First-principles data

[r2SCAN] Cs₂CdSnTe₄ (I4̄2m): mass density = 5.15 g/cc, formation energy with respect to competing phases = -15 meV per atom, E_coh = 2.67 eV atom⁻¹
[r2SCAN] cubic lanthanum oxide (Ia3̄): electronic dielectric constant = 3.99, min. optical phonon freq. (Γ point) = 76 1/cm, top of the phonon spectrum at Γ with the LO–TO correction applied = 538 1/cm, average polar-mode frequency ⟨ω⟩ = 243 1/cm; vs expt.: La2O3 (P-3m1): electronic permittivity 4 (refractive index squared)
[r2SCAN] ScZr₄N (C2/c): shear modulus G = 54 GPa, Young's modulus = 138 GPa
[r2SCAN] Ag2MgSiTeS3 (Cm), (010) surface: specific surface energy = 0.47 J/m^2
[r²SCAN+rVV10] NaCu₂Te₂(101̄1) (P3̄m1): specific surface energy = 0.34 J/m^2
[phonons alone in r²SCAN, at 300 K] Sc3Rh4Zn (R-3m): r2SCAN electron mean free path at 300 K, including any spin-orbit correction = 26.9 nm, intrinsic (phonon-limited) resistivity ρ at 300 K = 6.70 μΩ·cm
[r²SCAN+rVV10] CuAlGeSe₄ (I4̄): compression modulus = 49 GPa
[r²SCAN+rVV10 with independent particles and HSE06's gap, at long wavelengths] orthorhombic lanthanum indate (Pnma): long-wavelength birefringence in the independent-particle approximation = 0.030, static refractive index in the independent-particle approximation = 2.05